We ran r2SCAN+rVV10 on the reaction C3H8(g) → CH(CH3)2* + H* (dissociative adsorption) at two neighbouring atoms of a step's edge (bare C and bare C) on otherwise H-terminated 4H-SiC(0001) with bilayer steps (2.62 nm² supercell) and found that its length of the new C-C bond in the product is 1.66 Å and its length of the new H-C bond in the product is 1.09 Å.